Q: What does PET-OMAD-S (machine-learned potential) give for Au2BiSe (R-3m, no. 166)?
A: The E_f is 0.01 eV/atom.

Task: estimate the SevenNet-0 (machine-learned potential) result for WCo4Ti5 (P4/mmm, no. 123).
Answer: E_f -0.41 eV/atom

Task: estimate the r²SCAN+rVV10 result for Pt2Ni3Ge4 (P3m1, no. 156).
Answer: E_f -0.31 eV/atom

Task: estimate the DFT-r2SCAN result for Sc4AsTeSe3 (P1) (P1 order).
Answer: E_f -1.70 eV/atom

Q: What does r²SCAN+rVV10 give for Al7P5As2 (R3m, no. 160) (remark: doubtful: it includes the strain energy of another functional's geometry)?
A: The E_f is -0.69 eV/atom.

Q: What does DFT-HSE06 give for SrTiP2O8 (P-3m1)?
A: The E_f is -2.89 eV/atom.

Task: estimate the rSCAN result for NbSi (P63/mmc) (remark: doubtful: it includes the strain energy of another functional's geometry).
Answer: E_f -0.33 eV/atom

Task: estimate the PET-OMAD-S (machine-learned potential) result for Ca2AgPd3Al4 (P-4m2).
Answer: E_f -0.64 eV/atom